DFT results

Li5NpO6 (C2/m) | r²SCAN | energy above hull (E_hull) 0.0 meV per atom | atomization energy per atom 4.90 eV atom⁻¹ | ρ 5.38 g cm⁻³ | spin-orbit-corrected formation energy per atom -2.494 eV atom⁻¹